DFT results

At the SevenNet-0 (machine-learned potential) level, NbZrPt2S8 in C2/m (remark: doubtful: it includes the strain energy of another functional's geometry) shows a formation energy per atom of -0.76 eV atom⁻¹.
At the PBEsol level, ordered Cd0.5Hg0.5O in I-42d shows a formation energy per atom of -0.62 eV atom⁻¹.